Calculated properties

B on Si's site with added H near the interface of Si4O5N2 on Si(001), 3.5 Å into the Si from interface 1 by TASK (remark: one site in one model; one charge is only metastable; the same calculation in HSE06 missed its lab check) => transition level above valence band of Si (0/-1) 1.21 eV
B-for-Si substitution near the SiO₂/Si(001) interface, 0.6 Å into the Si from interface 1 by HISS (remark: one site in one model; one charge is only metastable; the same calculation in HSE06 missed its lab check) => transition level above valence band of Si (+1/0) -0.37 eV
interstitial C near the interface of HfO2/SiO2 on Si(001) (model 2), 0.1 Å into the amorphous SiO2 from interface 3, the second interface of SiO2 with HfO2, bonded to 2 O + 1 Si at charge +2, bonded to 1 Hf + 1 O + 1 Si at charge -1 by HISS (remark: one site in one model; includes a wider rearrangement of the stack; not converged with the cell's size; the same calculation in HSE06 missed its lab check) => transition level above valence band of Si (+2/0) 0.73 eV